According to DFT (r2SCAN), NiPd5Hg4 (space group P4/mmm) has a density ρ of 13.93 g/cm3, an energy above the lowest-energy combination of other phases of 36 meV/atom, a cohesive energy E_c of 2.86 eV atom⁻¹ and a D(E_F) of 0.36 per eV per atom. At the DFT (r2SCAN) level, ScTiMn2Ge2 (space group P-62m) shows a density ρ of 5.91 g/cm3, an energy above the lowest-energy combination of other phases of 27 meV/atom, a cohesive energy E_c of 4.43 eV atom⁻¹ and a D(E_F) of 0.56 per eV per atom. According to DFT (r2SCAN), Ca4SiO2 (space group P4/nmm, No. 129) has a density ρ of 2.74 g/cm3, an energy above the lowest-energy combination of other phases of 70 meV/atom and a cohesive energy E_c of 4.69 eV atom⁻¹. According to r2SCAN+rVV10, FeP3N6 (space group P1) has a density ρ of 3.35 g/cm3, an energy above the lowest-energy combination of other phases of 22 meV/atom and a cohesive energy E_c of 4.82 eV atom⁻¹.